First-principles data

Ge dangling bond (backed by two Si and one Ge) with N in place of the Ge near the interface of SiO2 on relaxed Si0.75Ge0.25(001), distance from interface 1 into the Si₀.₇₅Ge₀.₂₅: 0.9 Å
functional: HISS
remark: one site in one model; one charge is only metastable; the same calculation in HSE06 missed its lab check
energy of the 0/-1 transition level relative to the valence-band edge of Si₀.₇₅Ge₀.₂₅: 1.62 eV
energy of the 0/-2 transition level relative to the valence-band edge of Si₀.₇₅Ge₀.₂₅: 1.57 eV
energy of the -1/-2 transition level relative to the valence-band edge of Si₀.₇₅Ge₀.₂₅: 1.53 eV